a single Ru adatom on Cu(100) with Zn in a quarter of its top layer was studied in r²SCAN+rVV10 (remark: the added element's arrangement is assumed), where its shortest distance to an Cu atom at the most stable adsorption site equals 2.44 Å, its adsorption height at the most stable site, measured from the clean surface's topmost atom equals 1.60 Å, its Bader charge at the preferred adsorption site equals -0.09 e and its unsigned Hirshfeld spin moment of the adatom in its ground-state adsorption site equals 2.11 μ_B.